crystal & symmetry & method & formation energy [eV atom⁻¹] \\
\hline
B2 NbRu & #221 & MACE-MPA-0 (machine-learned potential) & -0.16 \\